When the reaction O-H* + Hf(NMe2)4 → O-Hf(NMe2)3* + HNMe2 (Hf(NMe2)4 = tetrakis(dimethylamido)hafnium) at a full inhibitor layer of isopropanol (bound by iPrOH + OH* → C3H7O* + H2O; 5.0 per nm²) on OH-terminated amorphous HfO2 (6.7 OH nm⁻²) (surface cell area 1.19 nm², p = 10 Pa) is calculated with transition-state theory on rev-vdW-DF2//r2SCAN+rVV10 (remark: not checked against measurements; from a constrained structure, not a true saddle; one patch of a glass that a learned potential made; the final products' energy is unknown; with estimated vibrations), the log10 of the net rate per site in s⁻¹, ignoring competing reactions (150 °C) is -50.8, the log10 of the net rate per site in s⁻¹, ignoring competing reactions (250 °C) is -42.1 and the log10 of the net rate per site in s⁻¹, ignoring competing reactions (350 °C) is -36.2.
When the reaction Mo(NMe2)3* + H2 → MoH(NMe2)2* + HNMe2 on Cu2O(100) with 5.6 bridging OH per nm² (a model of copper's native oxide), carrying the product of O-H* + Mo(NMe2)4 → O-Mo(NMe2)3* + HNMe2 (lateral cell area: 1.43 nm²) is calculated with r2SCAN+rVV10 (remark: not checked against measurements; a structure isn't fully relaxed), the reaction energy (from the separated reactants to the separated products) is 0.87 eV and the desorption energy of the gaseous product is 0.97 eV.
We ran optB88-vdW//r2SCAN+rVV10 on Mo(CO)6 adsorbed on a full inhibitor layer of hexafluoroacetylacetone (enol) (bound by Hhfac → C5HO2F6* + ½ H2; 2.8 per nm²) on TiN (100), bare (lateral cell area: 1.78 nm²) (remark: not checked against measurements; its electronic state is in doubt) and found that its molecular adsorption energy (negative if bound) is -0.54 eV.
We ran optB88-vdW//r2SCAN+rVV10 on the reaction Hf(NMe2)4 → C8H23HfN4* + H* (by C-H scission; Hf(NMe2)4 = tetrakis(dimethylamido)hafnium) at a full inhibitor layer of (tert-butyl)(dimethylamino)dimethylsilane (bound by SiMe2(tBu)(NMe2) → SiC8H20N* + ½ H2; 2.0 per nm²), less one molecule per cell, on W (110), bare (lateral cell area: 1.48 nm²) (remark: not checked against measurements; an unconfirmed saddle) and found that its transition-state energy (relative to the separated reactants) is -0.60 eV, its activation barrier (from the adsorbed state) is 0.38 eV and its shift of the transition-state energy by the inhibitor (inhibited less uninhibited surface, each at its best site) is 2.33 eV.